Compound & System & Method & Remark & log10 of an upper bound on the high-pressure rate constant in s⁻¹ at 200 °C & log10 of an upper bound on the high-pressure rate constant in s⁻¹ at 300 °C & log10 of an upper bound on the high-pressure rate constant in s⁻¹ at 400 °C \\
\hline
gas-phase reaction Rh(Me-amd)(cod) → Rh(cod) + Me-amd & Me-amd: N,N'-dimethylacetamidinato, cod: 1,5-cyclooctadiene & a collision-limit estimate on CCSD(T)//PBE0-D3(BJ) & not checked against measurements; the program warned about an electronic state & -23.3 & -15.6 & -10.2 \\